At the DFT (LDA) level, w-Al0.67Sc0.33N:Ga with Ga at 8.33% of cation sites ((0001) film, +1% biaxial strain, one Al28Sc16Ga4N48 SQS) (remark: not checked against measurements) shows a clamped static relative permittivity perpendicular to the c axis of 10.09 and a low-frequency dielectric constant for E ∥ c, clamped cell of 15.01. According to DFT (LDA), wurtzite GaN with Zn on 16.7% of the cation sites and Si on 16.7% of the cation sites ((0001) film at 0% biaxial strain, one quasi-random Ga32Zn8Si8N48 cell) (remark: not checked against measurements) has a clamped static relative permittivity perpendicular to the c axis of 10.15 and a low-frequency dielectric constant for E ∥ c, clamped cell of 11.10. According to DFT-PBEsol, AlN (wurtzite), Ca content 16.7% and Ti content 16.7% of cation sites (zero pressure, one Al32Ca8Ti8N48 SQS) has a clamped static relative permittivity perpendicular to the c axis of 10.84 and a low-frequency dielectric constant for E ∥ c, clamped cell of 13.55. According to DFT (r2SCAN), cation-deficient wurtzite GaN with 6.25% of cation sites vacant to compensate Hf on 18.8% of cation sites (zero pressure, one Ga36Hf9N48 SQS) (remark: not checked against measurements) has a clamped static relative permittivity perpendicular to the c axis of 10.52 and a low-frequency dielectric constant for E ∥ c, clamped cell of 15.18.